Computed values

At the r²SCAN+rVV10 level, BaAl2Te4 [I4/m] shows a DOS effective mass m$_d$* of the conduction band of 0.65 mₑ, a conduction band effective density of states N$_c$ at 300 K of 1.3e+19 cm^-3, a ΔE to next CB of 0.72 eV, an effective mass of a hole (m*$_h$) of 0.83 mₑ, an effective hole mass for density of states calculations of 1.5 mₑ and a valence band effective density of states N$_v$ at 300 K of 4.5e+19 cm^-3.

At the hybrid DFT (HSE06) level, Rb$_2$B$_{12}$H$_{12}$ [Fm-3] shows a calculated smallest direct band-gap energy E$_g$,dir of 6.69 eV and a calculated SOC-corrected band gap of 6.67 eV.